{"compound": "4H-SiC", "system": "P_Si–Mg_Si, 4H polytype, charge 0, spin 1/2, on the quasi-cubic site of Si and the quasi-cubic site of Si, about C1 symmetry, nucleus: Si with 4 C at 1.87 to 1.89 Å, 1.87 Å from the atom with the most spin", "method": "HSE", "remark": "the isotropic part lacks core polarization", "²⁹Si A-tensor principal component of least magnitude [MHz]": 26.9, "intermediate-magnitude principal value of the ²⁹Si hyperfine tensor [MHz]": 27.9, "²⁹Si principal hyperfine coupling constant of largest magnitude [MHz]": 29.0}
{"compound": "TS2 for NH₃-assisted Si–N hydrolysis of Si(OH)₃-NHSi(OH)₃ (Si3N4 cluster model) in water", "system": "3 further explicit waters, etchant at 1 mol/L, associative path; at this point: H transfer", "method": "B3LYP-D4/C-PCM", "Si–N(leaving group) distance [Å]": 1.905, "magnitude of the imaginary wavenumber [cm⁻¹]": 1044}